First-principles data

ZnCdO2 (P3m1, No. 156) / HSE03 / calculated band gap: 0.9 eV
SnGa8GeO16 (P-1, No. 2) / GGA-PBEsol / hole mass (harmonic mean over directions): 3.077 m_e
Ga2B3N4P (Imm2, No. 44) / PET-OMat-S+D3(BJ) (machine-learned potential) / lowest optical phonon at the zone centre (negative if imaginary): 147.8 cm⁻¹
Cd3Mg2O5 (Imm2, No. 44) / optB88-vdW / volume: 15 Å³/atom
Al3Cu4 (C2/m, No. 12), biaxial ε∥ = -2%, (001) plane / GGA-PBEsol / volume: 13 Å³/atom
CdHgSeTe (P3m1, No. 156), same cell size and shape as HgZnSeTe / LDA (remark: without LO-TO splitting) / top optical phonon: 215 cm-1
SnZn2CdSe2Te2 (Cmm2, No. 35) / SevenNet-0+D3(BJ) (machine-learned potential) (remark: doubtful: it relaxed to a cell whose proportions differ from the given one's by over 8%) / energy of formation: -0.4 eV/atom
BiSbBr6, two-dimensional (2D) nanosheet / GGA-PBEsol / lowest optical phonon at the zone centre (negative if imaginary): 27.77 cm⁻¹
MoAsF (R3m), +1.5% uniaxial strain along [1-100] / WC / calculated band gap: 1.0 eV
Ti3Zr2HfN6 (P3m1, No. 156) / SevenNet-0 (machine-learned potential) / volume: 11 Å³/atom
BST50 (Fm-3m, No. 225) / GGA-PBEsol (remark: doubtful: the cells may differ in a second way, such as a distortion that only some of them made, so their differences needn't come from the stated change) / energy relative to the Pmm2 order: 7.560 meV/atom
GaAlNAs (P3m1) / PET-OMAD-S (machine-learned potential) / volume: 17 Å³/atom
NbTaNa2O6 (R3, No. 146) / MACE-MPA-0 (machine-learned potential) / volume: 12 Å³/atom
gold(I) bromide (P6_3mc, No. 186) / PBE+D3(BJ) / calculated band gap: 0.0 eV
indium monotelluride, two-dimensional (2D) nanosheet / r²SCAN / electron affinity: 3.8 eV
CdZn2Sc2O6 (R3m) / MACE-MPA-0+D3(BJ) (machine-learned potential) (remark: without LO-TO splitting) / top optical phonon: 637 cm-1